With r2SCAN+rVV10, we obtain for Cu2MgSiTe4 in No. 82 a net spin moment of 0.00 Bohr magnetons per atom.
Calculations on RbPaF6 in Cmme with r2SCAN+rVV10 yield a net spin moment of 0.00 Bohr magnetons per atom.